amorphous InGaZnO4 of low density (5.24 g/cm³), O atom (neighbours Ga at 1.86 Å (which has 3 O), Zn at 1.99 Å (4 O), In at 2.09 Å (5 O); 2.78 Å from the defect) at an O vacancy (charge 0; the missing O was bonded to 2 Ga and 1 Zn; nearest metals Ga at 1.3 Å, Ga at 1.5 Å, Zn at 3.1 Å, Ga at 3.9 Å and In at 3.9 Å), 1 eV broadening, energy scale calibrated to ZnO's measured peak by r2SCAN with half a core hole (remark: such values missed their lab check; a learned potential made the glass) -> O K-edge absorption threshold (taken at a cross-section of 0.25 Mb) 531.25 eV, O K-edge absorption centroid position in the 528–548 eV window 538.69 eV, O K-edge XANES peak energy (peak 1 of 4) 534.0 eV, E_peak (O K-edge XAS, 2nd of 4 peaks) 538.1 eV, photon energy at the 3rd of 4 O K-edge absorption maxima 539.4 eV, X-ray absorption peak energy E_p (O K edge, 4th of 4 peaks) 543.6 eV
amorphous In-Ga-Zn-O (In:Ga:Zn = 5:1:6), O atom (neighbours Zn at 1.91 Å (which has 4 O), In at 2.06 Å (5 O), In at 2.16 Å (6 O)), defect-free, quenched sample 7, 1 eV broadening, energy scale calibrated to ZnO's measured peak by LAK with a full core hole on r2SCAN geometries (remark: such values missed their lab check; a learned potential made the glass) -> O K-edge absorption threshold (taken at a cross-section of 0.25 Mb) 531.50 eV, O K-edge absorption centroid position in the 528–548 eV window 538.03 eV, O K-edge XANES peak energy (peak 1 of 2) 533.9 eV, E_peak (O K-edge XAS, 2nd of 2 peaks) 537.3 eV
amorphous In-Ga-O with In:Ga = 1:5, O atom (neighbours Ga at 1.86 Å (which has 4 O), Ga at 1.87 Å (4 O), Ga at 1.94 Å (5 O)), defect-free, quenched sample 3, 1 eV broadening, energy scale calibrated to ZnO's measured peak by r2SCAN with half a core hole (remark: such values missed their lab check; a learned potential made the glass) -> O K-edge absorption threshold (taken at a cross-section of 0.25 Mb) 532.92 eV, O K-edge absorption centroid position in the 528–548 eV window 539.23 eV, O K-edge XANES peak energy (peak 1 of 3) 536.4 eV, E_peak (O K-edge XAS, 2nd of 3 peaks) 538.3 eV, photon energy at the 3rd of 3 O K-edge absorption maxima 543.8 eV
amorphous In-Ga-Zn-O (In:Ga:Zn = 3:1:1), O atom (neighbours Ga at 1.91 Å (which has 4 O), Zn at 2.05 Å (4 O), In at 2.27 Å (5 O), In at 2.32 Å (5 O); 2.73 Å from the defect) at an O vacancy (charge 0; the missing O was bonded to 3 In; nearest metals In at 1.7 Å, In at 1.9 Å, In at 2.0 Å, In at 3.6 Å and Zn at 3.7 Å), 1 eV broadening, energy scale calibrated to ZnO's measured peak by r2SCAN with a full core hole (remark: such values missed their lab check; a learned potential made the glass) -> O K-edge absorption threshold (taken at a cross-section of 0.25 Mb) 531.24 eV, O K-edge absorption centroid position in the 528–548 eV window 538.31 eV, O K-edge XANES peak energy (peak 1 of 2) 534.0 eV, E_peak (O K-edge XAS, 2nd of 2 peaks) 537.9 eV
amorphous In-Zn-O with In:Zn = 1:2, O atom (neighbours Zn at 1.98 Å (which has 4 O), In at 2.18 Å (5 O), In at 2.23 Å (6 O), Zn at 2.24 Å (3 O); 3.2 Å from the defect) at an O vacancy (charge 0; the missing O was bonded to 3 Zn; nearest metals Zn at 1.5 Å, Zn at 1.7 Å, Zn at 1.7 Å, Zn at 2.9 Å and Zn at 3.2 Å), 1 eV broadening, energy scale calibrated to ZnO's measured peak by LAK with a full core hole on r2SCAN geometries (remark: such values missed their lab check; a learned potential made the glass) -> O K-edge absorption threshold (taken at a cross-section of 0.25 Mb) 531.41 eV, O K-edge absorption centroid position in the 528–548 eV window 538.10 eV, O K-edge XANES peak energy (peak 1 of 2) 533.0 eV, E_peak (O K-edge XAS, 2nd of 2 peaks) 546.1 eV
amorphous In-Ga-Zn-O (In:Ga:Zn = 1:1:2), O atom (neighbours Zn at 1.91 Å (which has 4 O), Zn at 2.02 Å (4 O), Zn at 2.03 Å (4 O), In at 2.19 Å (5 O)), defect-free, quenched sample 8, 1 eV broadening, energy scale calibrated to ZnO's measured peak by r2SCAN with half a core hole (remark: such values missed their lab check; a learned potential made the glass) -> O K-edge absorption threshold (taken at a cross-section of 0.25 Mb) 532.05 eV, O K-edge absorption centroid position in the 528–548 eV window 538.59 eV, O K-edge XANES peak energy (peak 1 of 4) 533.7 eV, E_peak (O K-edge XAS, 2nd of 4 peaks) 538.1 eV, photon energy at the 3rd of 4 O K-edge absorption maxima 543.4 eV, X-ray absorption peak energy E_p (O K edge, 4th of 4 peaks) 546.1 eV
amorphous In-Zn-O with In:Zn = 5:1, O atom (neighbours Zn at 2.02 Å (which has 4 O), In at 2.09 Å (6 O), In at 2.21 Å (6 O), In at 2.29 Å (6 O)), defect-free, quenched sample 6, 1 eV broadening, energy scale calibrated to ZnO's measured peak by LAK with a full core hole on r2SCAN geometries (remark: such values missed their lab check; a learned potential made the glass) -> O K-edge absorption threshold (taken at a cross-section of 0.25 Mb) 531.80 eV, O K-edge absorption centroid position in the 528–548 eV window 538.18 eV, O K-edge XANES peak energy (peak 1 of 2) 533.9 eV, E_peak (O K-edge XAS, 2nd of 2 peaks) 538.0 eV
amorphous In-Ga-Zn-O (In:Ga:Zn = 4:2:3), O atom (neighbours In at 2.09 Å (which has 5 O), In at 2.21 Å (6 O), In at 2.27 Å (6 O), In at 2.28 Å (6 O)), defect-free, quenched sample 5, 1 eV broadening, energy scale calibrated to ZnO's measured peak by r2SCAN with a full core hole (remark: such values missed their lab check; a learned potential made the glass) -> O K-edge absorption threshold (taken at a cross-section of 0.25 Mb) 531.26 eV, O K-edge absorption centroid position in the 528–548 eV window 538.41 eV, O K-edge XANES peak energy (peak 1 of 4) 533.0 eV, E_peak (O K-edge XAS, 2nd of 4 peaks) 537.8 eV, photon energy at the 3rd of 4 O K-edge absorption maxima 540.1 eV, X-ray absorption peak energy E_p (O K edge, 4th of 4 peaks) 545.2 eV
amorphous Ga-Zn oxide (Ga:Zn = 1:5), O atom (neighbours Zn at 1.93 Å (which has 4 O), Zn at 1.96 Å (4 O), Zn at 2.06 Å (5 O), Zn at 2.07 Å (5 O)), defect-free, quenched sample 2, 1 eV broadening, energy scale calibrated to ZnO's measured peak by r2SCAN with a full core hole (remark: such values missed their lab check; a learned potential made the glass) -> O K-edge absorption threshold (taken at a cross-section of 0.25 Mb) 531.62 eV, O K-edge absorption centroid position in the 528–548 eV window 538.77 eV, O K-edge XANES peak energy (peak 1 of 4) 533.6 eV, E_peak (O K-edge XAS, 2nd of 4 peaks) 537.1 eV, photon energy at the 3rd of 4 O K-edge absorption maxima 540.6 eV, X-ray absorption peak energy E_p (O K edge, 4th of 4 peaks) 543.0 eV
amorphous In-Zn oxide (In:Zn = 2:1), O atom (of a hydroxyl; neighbours In at 2.22 Å (which has 6 O), In at 2.25 Å (6 O), In at 2.37 Å (6 O); H at 0.983 Å; 0.98 Å from the defect) at interstitial H (charge +1; as a hydroxyl; nearest metals In at 2.7 Å, In at 2.8 Å, Zn at 2.8 Å, In at 2.9 Å and In at 3.1 Å), 1 eV broadening, energy scale calibrated to ZnO's measured peak by r2SCAN with half a core hole (remark: such values missed their lab check; a learned potential made the glass) -> O K-edge absorption threshold (taken at a cross-section of 0.25 Mb) 533.64 eV, O K-edge absorption centroid position in the 528–548 eV window 539.83 eV, O K-edge XANES peak energy (peak 1 of 2) 535.3 eV, E_peak (O K-edge XAS, 2nd of 2 peaks) 539.4 eV
amorphous In-Ga-Zn oxide (In:Ga:Zn = 1:4:1), O atom (neighbours Ga at 1.82 Å (which has 4 O), Ga at 1.85 Å (4 O)), defect-free, quenched sample 6, 1 eV broadening, energy scale calibrated to ZnO's measured peak by LAK with a full core hole on r2SCAN geometries (remark: such values missed their lab check; a learned potential made the glass) -> O K-edge absorption threshold (taken at a cross-section of 0.25 Mb) 532.20 eV, O K-edge absorption centroid position in the 528–548 eV window 538.14 eV, O K-edge XANES peak energy (peak 1 of 2) 534.0 eV, E_peak (O K-edge XAS, 2nd of 2 peaks) 543.1 eV
amorphous In-Ga-Zn-O (In:Ga:Zn = 4:1:1), O atom (neighbours Ga at 1.89 Å (which has 5 O), In at 2.07 Å (5 O), In at 2.24 Å (5 O)), defect-free, quenched sample 5, 1 eV broadening, energy scale calibrated to ZnO's measured peak by r2SCAN with half a core hole (remark: such values missed their lab check; a learned potential made the glass) -> O K-edge absorption threshold (taken at a cross-section of 0.25 Mb) 531.13 eV, O K-edge absorption centroid position in the 528–548 eV window 538.51 eV, O K-edge XANES peak energy (peak 1 of 5) 533.2 eV, E_peak (O K-edge XAS, 2nd of 5 peaks) 534.4 eV, photon energy at the 3rd of 5 O K-edge absorption maxima 537.5 eV, X-ray absorption peak energy E_p (O K edge, 4th of 5 peaks) 539.7 eV
amorphous Ga-Zn-O with Ga:Zn = 1:2, O atom (neighbours Ga at 1.87 Å (which has 4 O), Zn at 1.93 Å (4 O), Zn at 2.00 Å (5 O), Zn at 2.01 Å (4 O)), defect-free, quenched sample 2, 1 eV broadening, energy scale calibrated to ZnO's measured peak by r2SCAN with a full core hole (remark: such values missed their lab check; a learned potential made the glass) -> O K-edge absorption threshold (taken at a cross-section of 0.25 Mb) 532.97 eV, O K-edge absorption centroid position in the 528–548 eV window 538.86 eV, O K-edge XANES peak energy (peak 1 of 2) 534.8 eV, E_peak (O K-edge XAS, 2nd of 2 peaks) 537.5 eV
amorphous In-Ga-Zn-O (In:Ga:Zn = 2:3:1), O atom (neighbours Zn at 1.96 Å (which has 4 O), In at 2.02 Å (4 O), In at 2.08 Å (5 O)), defect-free, quenched sample 7, 1 eV broadening, energy scale calibrated to ZnO's measured peak by r2SCAN with a full core hole (remark: such values missed their lab check; a learned potential made the glass) -> O K-edge absorption threshold (taken at a cross-section of 0.25 Mb) 531.54 eV, O K-edge absorption centroid position in the 528–548 eV window 538.41 eV, O K-edge XANES peak energy (peak 1 of 5) 533.0 eV, E_peak (O K-edge XAS, 2nd of 5 peaks) 535.4 eV, photon energy at the 3rd of 5 O K-edge absorption maxima 537.4 eV, X-ray absorption peak energy E_p (O K edge, 4th of 5 peaks) 541.2 eV
amorphous In-Zn oxide (In:Zn = 1:5), O atom (neighbours Zn at 1.98 Å (which has 4 O), Zn at 1.98 Å (5 O), Zn at 2.10 Å (4 O), In at 2.22 Å (5 O)), defect-free, quenched sample 1, 1 eV broadening, energy scale calibrated to ZnO's measured peak by LAK with a full core hole on r2SCAN geometries (remark: such values missed their lab check; a learned potential made the glass) -> O K-edge absorption threshold (taken at a cross-section of 0.25 Mb) 531.77 eV, O K-edge absorption centroid position in the 528–548 eV window 538.42 eV, O K-edge XANES peak energy (peak 1 of 3) 534.2 eV, E_peak (O K-edge XAS, 2nd of 3 peaks) 540.4 eV, photon energy at the 3rd of 3 O K-edge absorption maxima 543.1 eV
amorphous In-Ga-Zn oxide (In:Ga:Zn = 2:1:3), O atom (neighbours Zn at 2.08 Å (which has 4 O), In at 2.11 Å (4 O), In at 2.11 Å (5 O), In at 2.35 Å (6 O); 1.98 Å from the defect) at an O vacancy (charge +2; the missing O was bonded to 2 In and 2 Zn; nearest metals Zn at 2.1 Å, In at 2.3 Å, In at 2.3 Å, Zn at 2.4 Å and Zn at 3.5 Å), 1 eV broadening, energy scale calibrated to ZnO's measured peak by r2SCAN with half a core hole (remark: such values missed their lab check; a learned potential made the glass) -> O K-edge absorption threshold (taken at a cross-section of 0.25 Mb) 531.12 eV, O K-edge absorption centroid position in the 528–548 eV window 538.47 eV, O K-edge XANES peak energy (peak 1 of 4) 533.1 eV, E_peak (O K-edge XAS, 2nd of 4 peaks) 536.4 eV, photon energy at the 3rd of 4 O K-edge absorption maxima 539.2 eV, X-ray absorption peak energy E_p (O K edge, 4th of 4 peaks) 542.8 eV
amorphous In-Zn oxide (In:Zn = 1:3), O atom (neighbours Zn at 1.91 Å (which has 4 O), Zn at 1.91 Å (4 O), In at 2.05 Å (6 O)), defect-free, quenched sample 6, 1 eV broadening, energy scale calibrated to ZnO's measured peak by r2SCAN with half a core hole (remark: such values missed their lab check; a learned potential made the glass) -> O K-edge absorption threshold (taken at a cross-section of 0.25 Mb) 531.15 eV, O K-edge absorption centroid position in the 528–548 eV window 538.67 eV, O K-edge XANES peak energy (peak 1 of 2) 534.3 eV, E_peak (O K-edge XAS, 2nd of 2 peaks) 538.5 eV
amorphous In-Ga oxide (In:Ga = 2:1), O atom (of a hydroxyl; neighbours In at 2.13 Å (which has 6 O), In at 2.16 Å (6 O); H at 0.985 Å; 0.98 Å from the defect) at interstitial H (charge +1; as a hydroxyl; nearest metals In at 2.5 Å, In at 2.6 Å, In at 2.7 Å, In at 2.7 Å and Ga at 3.2 Å), 1 eV broadening, energy scale calibrated to ZnO's measured peak by r2SCAN with half a core hole (remark: such values missed their lab check; a learned potential made the glass) -> O K-edge absorption threshold (taken at a cross-section of 0.25 Mb) 533.08 eV, O K-edge absorption centroid position in the 528–548 eV window 539.93 eV, O K-edge XANES peak energy (peak 1 of 2) 535.0 eV, E_peak (O K-edge XAS, 2nd of 2 peaks) 540.1 eV
amorphous In-Ga oxide (In:Ga = 1:2), O atom (neighbours Ga at 1.85 Å (which has 4 O), Ga at 1.92 Å (4 O), Ga at 1.94 Å (5 O)), defect-free, quenched sample 6, 1 eV broadening, energy scale calibrated to ZnO's measured peak by r2SCAN with a full core hole (remark: such values missed their lab check; a learned potential made the glass) -> O K-edge absorption threshold (taken at a cross-section of 0.25 Mb) 532.72 eV, O K-edge absorption centroid position in the 528–548 eV window 538.99 eV, O K-edge XANES peak energy (peak 1 of 4) 534.2 eV, E_peak (O K-edge XAS, 2nd of 4 peaks) 537.9 eV, photon energy at the 3rd of 4 O K-edge absorption maxima 541.9 eV, X-ray absorption peak energy E_p (O K edge, 4th of 4 peaks) 543.9 eV
amorphous Ga-Zn-O with Ga:Zn = 2:1, O atom (neighbours Ga at 1.86 Å (which has 4 O), Ga at 1.89 Å (4 O), Ga at 1.95 Å (3 O); 3.18 Å from the defect) at an O vacancy (charge 0; the missing O was bonded to 2 Ga and 1 Zn; nearest metals Zn at 1.6 Å, Ga at 1.7 Å, Ga at 2.4 Å, Ga at 3.1 Å and Ga at 3.2 Å), 1 eV broadening, energy scale calibrated to ZnO's measured peak by r2SCAN with half a core hole (remark: such values missed their lab check; a learned potential made the glass) -> O K-edge absorption threshold (taken at a cross-section of 0.25 Mb) 532.73 eV, O K-edge absorption centroid position in the 528–548 eV window 539.03 eV, O K-edge XANES peak energy (peak 1 of 2) 537.3 eV, E_peak (O K-edge XAS, 2nd of 2 peaks) 544.5 eV
Ga2O3 in the amorphous phase, O atom (of a hydroxyl; neighbours Ga at 1.87 Å (which has 4 O), Ga at 2.22 Å (5 O); H at 0.969 Å; 0.97 Å from the defect) at interstitial H (charge +1; as a hydroxyl; nearest metals Ga at 2.4 Å, Ga at 2.7 Å, Ga at 3.1 Å, Ga at 3.3 Å and Ga at 3.3 Å), 1 eV broadening, energy scale calibrated to ZnO's measured peak by r2SCAN with half a core hole (remark: such values missed their lab check; a learned potential made the glass) -> O K-edge absorption threshold (taken at a cross-section of 0.25 Mb) 533.94 eV, O K-edge absorption centroid position in the 528–548 eV window 540.04 eV, O K-edge XANES peak energy (peak 1 of 4) 536.6 eV, E_peak (O K-edge XAS, 2nd of 4 peaks) 538.7 eV, photon energy at the 3rd of 4 O K-edge absorption maxima 540.5 eV, X-ray absorption peak energy E_p (O K edge, 4th of 4 peaks) 545.4 eV
amorphous In-Ga-Zn oxide (In:Ga:Zn = 10:1:1), O atom (neighbours Ga at 1.81 Å (which has 4 O), Zn at 1.88 Å (4 O), In at 2.15 Å (5 O); 3.6 Å from the defect) at an O vacancy (charge 0; the missing O was bonded to 2 In and 1 Ga; nearest metals In at 1.7 Å, Ga at 1.8 Å, In at 2.6 Å, Zn at 3.7 Å and Ga at 3.8 Å), 1 eV broadening, energy scale calibrated to ZnO's measured peak by r2SCAN with a full core hole (remark: such values missed their lab check; a learned potential made the glass) -> O K-edge absorption threshold (taken at a cross-section of 0.25 Mb) 532.14 eV, O K-edge absorption centroid position in the 528–548 eV window 538.71 eV, O K-edge XANES peak energy (peak 1 of 3) 533.9 eV, E_peak (O K-edge XAS, 2nd of 3 peaks) 538.7 eV, photon energy at the 3rd of 3 O K-edge absorption maxima 543.0 eV
amorphous In-Ga-Zn oxide (In:Ga:Zn = 3:2:1), O atom (neighbours Zn at 1.91 Å (which has 4 O), In at 2.16 Å (5 O), In at 2.24 Å (6 O), In at 2.33 Å (6 O)), defect-free, quenched sample 2, 1 eV broadening, energy scale calibrated to ZnO's measured peak by r2SCAN with half a core hole (remark: such values missed their lab check; a learned potential made the glass) -> O K-edge absorption threshold (taken at a cross-section of 0.25 Mb) 531.89 eV, O K-edge absorption centroid position in the 528–548 eV window 538.44 eV, O K-edge XANES peak energy (peak 1 of 3) 533.9 eV, E_peak (O K-edge XAS, 2nd of 3 peaks) 538.1 eV, photon energy at the 3rd of 3 O K-edge absorption maxima 543.5 eV
amorphous In-Ga-Zn-O (In:Ga:Zn = 1:3:6), O atom (neighbours Ga at 1.86 Å (which has 4 O), Ga at 1.88 Å (4 O), Zn at 1.90 Å (4 O)), defect-free, quenched sample 5, 1 eV broadening, energy scale calibrated to ZnO's measured peak by r2SCAN with half a core hole (remark: such values missed their lab check; a learned potential made the glass) -> O K-edge absorption threshold (taken at a cross-section of 0.25 Mb) 532.77 eV, O K-edge absorption centroid position in the 528–548 eV window 539.08 eV, O K-edge XANES peak energy (peak 1 of 2) 536.8 eV, E_peak (O K-edge XAS, 2nd of 2 peaks) 546.3 eV
amorphous In-Ga-Zn-O (In:Ga:Zn = 1:2:1), O atom (neighbours Ga at 1.94 Å (which has 5 O), Ga at 1.98 Å (5 O), Zn at 1.99 Å (4 O), Zn at 2.48 Å (4 O); 2.53 Å from the defect) at an O vacancy (charge 0; the missing O was bonded to 1 In and 2 Zn; nearest metals Zn at 1.6 Å, In at 1.6 Å, Zn at 1.9 Å, Ga at 3.4 Å and Ga at 3.6 Å), 1 eV broadening, energy scale calibrated to ZnO's measured peak by LAK with a full core hole on r2SCAN geometries (remark: such values missed their lab check; a learned potential made the glass) -> O K-edge absorption threshold (taken at a cross-section of 0.25 Mb) 531.83 eV, O K-edge absorption centroid position in the 528–548 eV window 538.22 eV, O K-edge XANES peak energy (peak 1 of 3) 533.3 eV, E_peak (O K-edge XAS, 2nd of 3 peaks) 534.9 eV, photon energy at the 3rd of 3 O K-edge absorption maxima 540.5 eV
amorphous In-Ga-O with In:Ga = 1:1, O atom (neighbours Ga at 1.92 Å (which has 5 O), In at 2.11 Å (5 O), In at 2.23 Å (6 O), In at 2.40 Å (4 O); 2.73 Å from the defect) at an O vacancy (charge 0; the missing O was bonded to 2 In and 1 Ga; nearest metals Ga at 1.6 Å, In at 2.0 Å, In at 2.3 Å, In at 3.6 Å and In at 3.7 Å), 1 eV broadening, energy scale calibrated to ZnO's measured peak by LAK with a full core hole on r2SCAN geometries (remark: such values missed their lab check; a learned potential made the glass) -> O K-edge absorption threshold (taken at a cross-section of 0.25 Mb) 531.63 eV, O K-edge absorption centroid position in the 528–548 eV window 538.34 eV, O K-edge XANES peak energy (peak 1 of 2) 534.5 eV, E_peak (O K-edge XAS, 2nd of 2 peaks) 540.3 eV
amorphous In-Ga-Zn-O (In:Ga:Zn = 3:1:2), O atom (neighbours Ga at 1.86 Å (which has 4 O), Zn at 1.86 Å (4 O), In at 2.18 Å (6 O)), defect-free, quenched sample 6, 1 eV broadening, energy scale calibrated to ZnO's measured peak by r2SCAN with a full core hole (remark: such values missed their lab check; a learned potential made the glass) -> O K-edge absorption threshold (taken at a cross-section of 0.25 Mb) 532.07 eV, O K-edge absorption centroid position in the 528–548 eV window 538.55 eV, O K-edge XANES peak energy (peak 1 of 3) 534.3 eV, E_peak (O K-edge XAS, 2nd of 3 peaks) 537.7 eV, photon energy at the 3rd of 3 O K-edge absorption maxima 543.7 eV